DFT results

transition-state theory on HSE06-D3(BJ)//r2SCAN+rVV10 gives the etch step (*Si)2(*SiH)SnF + HF(g) → (*Si)(*SiH)SnF2 + *SiH (HF breaking the Sn-Si back bond; Sn in place of the reacting Si atom) on Si(100)(2×1) with two H atoms per dimer (one on each Si) (1.18 nm² cell) (remark: r2SCAN+rVV10 missed its lab check on barriers) a log10 reaction rate (s⁻¹ per free site, from gas, 1 Torr, 25 °C) of -15.5, a log10 reaction rate (s⁻¹ per free site, from gas, 1 Torr, 250 °C) of -7.5, a log10 reaction rate (s⁻¹ per free site, from gas, 1 Torr, 600 °C) of -3.1, a log10 of the rate constant in s⁻¹ for passage from the adsorbed state through the TS at 25 °C of -14.2, a log10 of the rate constant in s⁻¹ for passage from the adsorbed state through the TS at 250 °C of -2.5 and a log10 of the rate constant in s⁻¹ for passage from the adsorbed state through the TS at 600 °C of 3.8.
transition-state theory on RPBE//r2SCAN+rVV10 gives the etch step (*O)3Si(SH) + H2O(g) → (*O)3Si(OH) + H2S(g) (H2O replacing SH) on low-cristobalite SiO2(101) carrying 4.9 single silanol (≡Si–OH) sites per nm² (1.63 nm² cell) (remark: r2SCAN+rVV10 missed its lab check on barriers; a higher saddle may lie on the way) a log10 reaction rate (s⁻¹ per free site, from gas, 1 Torr, 25 °C) of -16.1, a log10 reaction rate (s⁻¹ per free site, from gas, 1 Torr, 250 °C) of -8.4, a log10 reaction rate (s⁻¹ per free site, from gas, 1 Torr, 600 °C) of -4.2, a log10 of the rate constant in s⁻¹ for passage from the adsorbed state through the TS at 25 °C of -11.1, a log10 of the rate constant in s⁻¹ for passage from the adsorbed state through the TS at 250 °C of -1.0 and a log10 of the rate constant in s⁻¹ for passage from the adsorbed state through the TS at 600 °C of 4.3.
transition-state theory on RPBE//r2SCAN+rVV10 predicts that the reaction Ge2H6(g) → Ge2H5* + H* (dissociative adsorption) at neighbouring atoms of two dimers in one row (bare Ge and bare Ge) on adsorbate-free Si(001)-(2×1) (2.36 nm² cell) (remark: r2SCAN+rVV10 missed its lab check on barriers) has a base-10 logarithm of the per-site rate (s⁻¹, per free site) of barrier crossing from the gas at 1 Torr and 400 °C of -2.8, a base-10 logarithm of the per-site rate (s⁻¹, per free site) of barrier crossing from the gas at 1 Torr and 600 °C of -1.9, a base-10 logarithm of the per-site rate (s⁻¹, per free site) of barrier crossing from the gas at 1 Torr and 800 °C of -1.3 and a base-10 logarithm of the per-site rate (s⁻¹, per free site) of barrier crossing from the gas at 1 Torr and 1000 °C of -0.9.
transition-state theory on HSE06-D3(BJ)//r2SCAN+rVV10 with a ωB97M-V cluster correction gives the etch step (*Ge)2(*GeCl)GeCl + Br2(g) → (*Ge)2GeBrCl + *GeBrCl (Br2 breaking the Ge-Ge dimer bond) on Ge(100)(2×1) with two Cl atoms per dimer (one on each Ge) (1.28 nm² cell) (remark: r2SCAN+rVV10 missed its lab check on barriers; a lower path may exist) a log10 reaction rate (s⁻¹ per free site, from gas, 1 Torr, 25 °C) of -5.4, a log10 reaction rate (s⁻¹ per free site, from gas, 1 Torr, 250 °C) of -2.2, a log10 reaction rate (s⁻¹ per free site, from gas, 1 Torr, 600 °C) of -0.4, a log10 of the rate constant in s⁻¹ for passage from the adsorbed state through the TS at 25 °C of 1.7 and a log10 of the rate constant in s⁻¹ for passage from the adsorbed state through the TS at 250 °C of 6.1.